Calculated properties

| Formula | Case | Theory | Mean Al–N anchoring bond length, pre-kick [Å] | Length of the group's internal Al-O bond before the kick [Å] | Group-internal mean O–H bond length, pre-kick [Å] | sum of Bader charges over the group's atoms prior to recoil [e] | q_Bader of the kicked Al (before the kick) [e] | avg. Bader charge (bonded N neighbors, pre-kick) [e] |
|---|---|---|---|---|---|---|---|---|
| AlN(0001) with 0.75 ML OH and 0.25 ML H2O on top Al sites | recoil ejection of Al(OH2) from the surface, kick along the outward normal to the group Al(OH2) as a whole, which has 3 Al-N bonds to the surface and whose Al lies 2.36 Å below the highest atom, 1.00 nm² cell at 0 K | r2SCAN meta-GGA | 1.87 | 1.86 | 1.01 | 2.36 | 2.41 | -2.38 |